First-principles data

Al(OH)2Br·2H2O [C2/c] by r2SCAN+rVV10 → O–H nearest-neighbor distance 0.96 Å, Al–O nearest-neighbor distance 1.85 Å, H–Br nearest-neighbor distance 2.30 Å
ferroelectric RbH2PO4 [Fdd2] by r2SCAN (remark: signs depend on the cell's orientation) → nonlinear optical coefficient d31 -0.55 pm/V, nonlinear optical coefficient d32 0.32 pm/V, nonlinear optical coefficient d33 -0.07 pm/V